Computed values

* Cu2(HF)2(HF2)F2 [C2/c, monoclinic]: DFT (r2SCAN) me* 42.00 m_0
* GaSe2 [P-1]: r²SCAN+rVV10 me* 0.31 m_0
* Cs2Sb2O5 [P1]: DFT (r2SCAN) me* 1.60 m_0
* C8H10BrNO [P-1, triclinic]: r²SCAN+rVV10 me* 2.80 m_0
* Rb2LiVI6 [C2/m, monoclinic]: r²SCAN+U+rVV10 me* 4.60 m_0
* LiSrPuO5 [C2/c, monoclinic]: DFT (r2SCAN) me* 5.40 m_0
* In2BP3O12 [P63/m, hexagonal]: DFT (r2SCAN) me* 0.58 m_0
* Pb2MgCl6 [P42/mnm]: r²SCAN+rVV10 me* 1.10 m_0
* YAgOTe [P4/nmm, tetragonal]: DFT (r2SCAN) me* 0.60 m_0
* Sb(SO4)F3 [P212121, orthorhombic]: r²SCAN+rVV10 me* 0.71 m_0
* BaCuNpSe3 [P21/m, monoclinic]: r²SCAN+rVV10 me* 0.39 m_0
* Cr5Ga [Cmmm, orthorhombic]: DFT (r2SCAN) me* 0.97 m_0